First-principles data

compound, space group, case, method, result
TiFeCoGa, F-43m, -, HISS, calculated band gap 1.50 eV
LaRh6In5, Cmmm, "(010) surface, 13.6 Å film", DFT (PBEsol), surface energy σ 1.43 J m-2
Rb2AgVSe4, Fddd, "(100) surface, 5.9 Å film", r2SCAN meta-GGA, total magnetic moment per atom 0.12 μB per atom
Bi2OS2, Cmme, "As_S defect (4-fold site), on 1 of 12 sublattice sites", rVV10, energy of substitution 1.82 eV